Simulation summary

Calculations on As substituting for Po (6-fold site) in RaPo3 in P4/mbm (1 in 24) with N12 (remark: doubtful) yield a total magnetization of the cell of 0.242 μB and a maximum atom-resolved spin moment of 0.038 μB.

With DD-PBE0, we obtain for Te substituting for Br (5-fold site) in Rb2HfClBr5 in I4mm (1 in 20) a total magnetization of the cell of 1 μB and a maximum atom-resolved spin moment of 0.553 μB.

Calculations on a neutral germanium vacancy (VGe) (site 3 of 4) in ordered Si0.5Ge0.5 in R3 (periodic cell with 48 atoms) with DFT-r2SCAN (remark: doubtful) yield a total magnetization of the cell of 0.250 μB and a maximum atom-resolved spin moment of 0.031 μB.

Calculations on a bismuth substitutional on zirconium (BiZr) in BaZrO3 in Imma (sublattice concentration 1/8) with OFR2 (remark: doubtful: the moment doesn't fit the electron count, so bands are partly filled on this k-mesh) yield a total magnetization of the cell of 0.757 μB and a maximum atom-resolved spin moment of 0.163 μB.

Calculations on a neutral vanadium interstitial in Ta2VO6 in P-31m (periodic cell with 27 atoms) with BLYP yield a total magnetization of the cell of 10 μB and a maximum atom-resolved spin moment of 2.349 μB.

With r2SCAN+D3(BJ), we obtain for a germanium substitutional on phosphorus (GeP) (site 4 of 8) in ordered Ga0.625Al0.375P in Cm (sublattice concentration 1/16) (remark: doubtful: the moment doesn't fit the electron count, so bands are partly filled on this k-mesh) a total magnetization of the cell of 0.555 μB and a maximum atom-resolved spin moment of 0.117 μB.

Calculations on O substituting for N (site 2 of 3) in Ga6Al2N3As5 in P1 (1 in 6) with BLYP+D3 (remark: doubtful) yield a total magnetization of the cell of 0.007 μB and a maximum atom-resolved spin moment of 0.001 μB.

With PBEsol+U, we obtain for a chromium substitutional on cadmium (CrCd) in CdCN2 in R-3m (sublattice concentration 1/8) a total magnetization of the cell of 4.002 μB and a maximum atom-resolved spin moment of 3.804 μB.

Calculations on a phosphorus substitutional on oxygen (PO) (3-fold site) in Mg2BiAsO6 in Cmcm (x_P = 8.33%) with BEEF-vdW (remark: doubtful: the k-mesh, or the interpolation on it, may be too coarse) yield a total magnetization of the cell of 0.500 μB and a maximum atom-resolved spin moment of 0.177 μB.

With vdW-DF-C09, we obtain for a tin substitutional on bismuth (SnBi) in In2PBi in I-42d (sublattice concentration 1/8) (remark: doubtful) a total magnetization of the cell of 0.415 μB and a maximum atom-resolved spin moment of 0.084 μB.

Calculations on a neutral niobium vacancy (VNb) in Ca2CrNbO6 in P21/c (periodic cell with 40 atoms) with DFT-r2SCAN (remark: not the ground state) yield a total magnetization of the cell of 7 μB and a maximum atom-resolved spin moment of 1.708 μB.

With DFT-PBEsol, we obtain for Ag substituting for Pt (site 1 of 4) in Sc2Pt9Ni in P4/mmm (1 in 18) (remark: doubtful) a total magnetization of the cell of 0.838 μB and a maximum atom-resolved spin moment of 0.246 μB.

With DFT-r2SCAN, we obtain for a neutral oxygen interstitial defect (O_{i}) in CuF3 in P6322 (periodic cell with 24 atoms) (remark: doubtful: the cells may be in different spin or electronic states, so their differences needn't come from the stated change) a total magnetization of the cell of 0.000 μB.

With DFT-r2SCAN, we obtain for a silver substitutional on ruthenium (AgRu) in Ti6RuCo3Cu2 in P4mm (sublattice concentration 1/4) (remark: doubtful: two programs disagree under PBEsol) a total magnetization of the cell of 4.137 μB.

Calculations on Ta substituting for Mo in ZrMo2O8 in C2/m (1 in 8) with DFT-HSE06 yield a total magnetization of the cell of 1 μB and a maximum atom-resolved spin moment of 0.819 μB.

Calculations on a neutral tellurium-on-indium antisite (TeIn) in KInTe2 in I4/mcm (periodic cell with 32 atoms) with DFT-PBEsol yield a total magnetization of the cell of 0.987 μB and a maximum atom-resolved spin moment of 0.250 μB.